DFT results

Q: What does PBEsol on r2SCAN+rVV10 geometries give for a freestanding (010)-oriented Hf<sub>0.5</sub>Zr<sub>0.5</sub>O<sub>2</sub> thin film 6 cation layers thick, cut from the ferroelectric orthorhombic Pca2_1 phase (polar axis c, Hf and Zr in alternate planes, 2×1 cell, bare, doped with 2 Y for Hf and 1 O vacancy per 53 Å² cell, dopants in the outermost cation layer) (remark: the same calculation in r2SCAN+rVV10 missed its lab check; includes a rearrangement of a face with the dopants in the middle)?
A: The segregation energy from the film's middle (negative if favorable) is 0.063 eV per Y.